First-principles data

When Cs2 I5 O1 U1 [I4mm] is calculated with r2SCAN+U, the distance to the next valence band of its spin is 0.00 eV. We ran r2SCAN+U on Cu2 F6 K1 Tl1 [I422] and found that its field gradient Vzz (Cu) is -21.1 ×10²¹ V/m², its field gradient's asymmetry (Cu) is 0.46, its quadrupole coupling size (Cu) is 112 MHz and its highest NQR line (Cu) is 58.0 MHz.